DFT results

compound & space group & functional & remark & result \\
\hline
AuGaF8 & P-1 & r²SCAN+rVV10 & - & density 5.25 g/cm³; energy above competing phases 11 meV/atom; cohesive energy 3.14 eV/atom \\
LiSb2Te2 & Cm & r²SCAN+rVV10 & - & bulk modulus 26 GPa \\
Bi4Ge5O14(BO3)F & P1 & r²SCANh & - & computed least direct gap 4.69 eV; density 6.07 g/cm³; energy above competing phases 31 meV/atom \\
TlPa3O8 & R-3m & r²SCAN+rVV10 & - & net magnetic moment 0.00 μB per atom \\
ThIrIn & P-62m & r2SCAN & - & shear modulus 43 GPa; Young's modulus 117 GPa \\
wadeite-type K2HfSi3O9 & - & r2SCAN & - & flatness of the equilibrium shape 1 \\
KYNb6Cl18 & R3 & r²SCAN+rVV10 & - & volume 24.0 Å³ per atom \\
CsAuSn15Te15 & P1 & r2SCAN & - & density 6.22 g/cm³; energy above competing phases 43 meV/atom; cohesive energy 2.99 eV/atom \\
spinel cadmium dichromium tetraoxide(210) surface & - & r2SCAN & may be polar & surface energy 1.81 J/m² \\
Ni2SnO4(210) surface & Fd-3m & r²SCAN+U+rVV10 & about 1.5 eV more on a face of like energy & semilocal ionisation energy 5.97 eV; semilocal electron affinity 4.70 eV \\
K4Li3Tl2Ga3F18(001) surface & Immm & r2SCAN & - & surface energy 0.44 J/m² \\
CsTi2TaS6(0001) surface & P-6c2 & r2SCAN & - & work function 1.52 eV \\